DFT results

crystal  space group  system  theory  remark  result
zinc-blende GaP  F-43m  Nb on Ga's site, charge +1, spin 1/2, about D2d symmetry, nucleus: Ga with 4 P at 2.35 to 2.41 Å, 3.88 Å from the atom with the most spin, mean of 4 alike  DD-PBE0 on HSE06 geometries  -  Voronoi atomic spin population ρ -0.001 electrons
α-quartz SiO2  P3221  Ga on Si's site next to P on Si's site, charge +1, spin 1/2, about C1 symmetry, nucleus: Si with 4 O at 1.59 to 1.69 Å, 1.69 Å from the atom with the most spin  DD-PBE0 on HSE06 geometries  HSE06, which gave the structure, may spread the hole too far  Voronoi atomic spin population ρ -0.011 electrons
diamond-cubic Ge  Fd-3m  Bi on Ge's site next to P on Ge's site, at the measured lattice, charge +1, spin 1/2, about Cs symmetry, nucleus: Bi with 3 Ge at 2.70 Å and 1 P at 2.76 Å, part of the defect, 2.76 Å from the atom with the most spin  PBEsol on HSE06 geometries  this charge is never the stable one  Voronoi atomic spin population ρ 0.091 electrons
4H-SiC  P63mc  Si on C's site next to vanadium (V, which isn't a vacancy) on Si's site, 4H polytype, charge -1, spin 1, on the quasi-cubic site of C and the quasi-cubic site of Si, about C3v symmetry, nucleus: Si with 4 C at 1.83 to 1.94 Å and 1 V at 2.64 Å, 2.64 Å from the atom with the most spin, mean of 3 alike  PBEsol on HSE06 geometries  -  Voronoi atomic spin population ρ 0.038 electrons
hexagonal La2O3  P-3m1  Ge on La's site next to Ge on La's site, charge -1, spin 1/2, about C1 symmetry, nucleus: La with 7 O at 2.33 to 2.88 Å, 3.81 Å from the atom with the most spin  DD-PBE0 on HSE06 geometries  this charge is never the stable one  Voronoi atomic spin population ρ 0.008 electrons
zinc-blende SiGe  -  manganese at the silicon position (Mn_Si), an ordered alloy, charge +1, spin 1, about Td symmetry, nucleus: Si with 4 Ge at 2.40 Å, 6.79 Å from the atom with the most spin, mean of 12 alike  DD-PBE0 on HSE06 geometries  may be spin-contaminated  Voronoi atomic spin population ρ -0.004 electrons
baddeleyite-type hafnium(IV) oxide  -  titanium–fluorine complex (Ti_Hf–F_O), charge 0, spin 1/2, on the O site with 3 Hf at a mean 2.08 Å, about C1 symmetry, nucleus: Hf with 7 O at 2.05 to 2.26 Å, 3.57 Å from the atom with the most spin  DD-PBE0 on HSE06 geometries  -  Voronoi atomic spin population ρ 0.001 electrons
hafnium zirconate  Pc, no. 7  tantalum–silicon complex (Ta_Hf–Si_Hf), polar orthorhombic phase, Hf and Zr in alternate (001) planes, charge 0, spin 1/2, about C1 symmetry, nucleus: Zr with 7 O at 2.06 to 2.26 Å, 3.35 Å from the atom with the most spin  r²SCAN on HSE06 geometries  this charge is never the stable one  Voronoi atomic spin population ρ 0.028 electrons
baddeleyite (zirconium(IV) oxide)  -  ruthenium at the zirconium position (Ru_Zr), charge -3, spin 1/2, about C1 symmetry, nucleus: Zr with 7 O at 2.12 to 2.30 Å and 1 Ru at 2.68 Å, 2.68 Å from the atom with the most spin  PBEsol on HSE06 geometries  this charge is never the stable one  Voronoi atomic spin population ρ -0.023 electrons
wurtzite aluminium nitride  P63mc, no. 186  strontium at the aluminum position (Sr_Al), charge +2, spin 3/2, about Cs symmetry, nucleus: Sr with 5 N at 2.26 to 2.93 Å, part of the defect, 2.3 Å from the atom with the most spin  DD-PBE0 on HSE06 geometries  the ground state is unsure  Voronoi atomic spin population ρ 0.150 electrons
rutile TiO2  P42/mnm  Pt on Ti's site, charge +1, spin 1/2, about C1 symmetry, nucleus: Pt with 6 O at 1.90 to 1.99 Å, part of the defect, 1.9 Å from the atom with the most spin  DD-PBE0 on HSE06 geometries  -  Voronoi atomic spin population ρ 0.315 electrons
β-gallium sesquioxide  -  sulfur at the oxygen position (S_O), charge +1, spin 1/2, on the O site with 3 Ga at a mean 1.91 Å, about C1 symmetry, nucleus: Ga with 5 O at 1.92 to 2.12 Å and 1 S at 2.32 Å, 2.32 Å from the atom with the most spin  r²SCAN on HSE06 geometries  this charge is never the stable one  Voronoi atomic spin population ρ -0.003 electrons
zircon-type hafnium(IV) silicate  -  vacancy–phosphorus complex (Vac_Si–P_Si), charge 0, spin 1/2, about C1 symmetry, nucleus: O with 1 Si at 1.63 Å and 2 Hf at 2.13 to 2.23 Å, 2.66 Å from the atom with the most spin  r²SCAN on HSE06 geometries  -  Voronoi atomic spin population ρ 0.020 electrons
β-trisilicon tetranitride  -  rhodium interstitial defect (Rh_i), charge 0, spin 1/2, about C1 symmetry, nucleus: Si with 4 N at 1.74 to 1.76 Å, 2.52 Å from the atom with the most spin  DD-PBE0 on HSE06 geometries  -  Voronoi atomic spin population ρ -0.007 electrons
disilicon dinitride oxide  Cmc21, no. 36  manganese at the silicon position (Mn_Si), charge 0, spin 3/2, about C1 symmetry, nucleus: Mn with 1 O at 1.77 Å and 3 N at 1.81 to 1.84 Å, part of the defect and with the most spin  r²SCAN on HSE06 geometries  -  Voronoi atomic spin population ρ 2.695 electrons
alpha-aluminum(III) oxide  -  tantalum at the aluminum position (Ta_Al), charge 0, spin 1, about C3 symmetry, nucleus: Ta with 6 O at 2.04 to 2.12 Å, part of the defect and with the most spin  DFT-HSE06  -  Voronoi atomic spin population ρ 1.410 electrons; PAW-sphere s spin population of the atom 0.154 electrons; net p-electron spin within the atom's projector augmented-wave sphere 0.002 electrons; d-orbital spin population in the atom's PAW sphere 1.419 electrons; f-projected spin magnetization within the atom's PAW sphere 0.001 electrons
ZrSiO4  I41/amd  interstitial H next to interstitial H, charge -1, spin 1/2, about C1 symmetry, nucleus: Zr with 8 O at 2.15 to 2.30 Å and 2 H at 2.29 to 2.46 Å, 3.63 Å from the atom with the most spin  r²SCAN on HSE06 geometries  this charge is never the stable one  Voronoi atomic spin population ρ 0.166 electrons
zinc-blende GaAs  F-43m  interstitial Fe, charge +2, spin 2, about C3v symmetry, nucleus: Ga with 4 As at 2.43 to 2.54 Å and 1 Fe at 2.86 Å, 2.86 Å from the atom with the most spin, mean of 3 alike  DFT-HSE06  -  Voronoi atomic spin population ρ 0.013 electrons; net p-electron spin within the atom's projector augmented-wave sphere 0.007 electrons; d-orbital spin population in the atom's PAW sphere 0.006 electrons
wurtzite gallium mononitride  -  rhodium interstitial defect (Rh_i), charge +1, spin 1, about C3v symmetry, nucleus: Rh with 6 N at 2.22 to 2.43 Å and 6 Ga at 2.29 to 2.61 Å, part of the defect and with the most spin  DD-PBE0 on HSE06 geometries  -  Voronoi atomic spin population ρ 1.375 electrons
c-elemental silicon  -  chlorine at a substitutional site (Cl_Si), charge 0, spin 1/2, about C1 symmetry, nucleus: Si with 4 Si at 2.35 to 2.36 Å, 6.81 Å from the atom with the most spin  r²SCAN on HSE06 geometries  may be spin-contaminated  Voronoi atomic spin population ρ -0.027 electrons
carbon  Fd-3m, no. 227  nickel at a substitutional site (Ni_C), charge -2, spin 1, about C3v symmetry, nucleus: C with 4 C at 1.53 to 1.55 Å, 3.92 Å from the atom with the most spin, mean of 6 alike  r²SCAN on HSE06 geometries  -  Voronoi atomic spin population ρ 0.022 electrons
wurtzite zinc monoxide  P63mc, no. 186  silicon–silver complex (Si_Zn–Ag_Zn), charge +2, spin 1/2, about C1 symmetry, nucleus: Si with 4 O at 1.63 to 1.67 Å, part of the defect, 3.59 Å from the atom with the most spin  DFT-HSE06  -  Voronoi atomic spin population ρ 0.000 electrons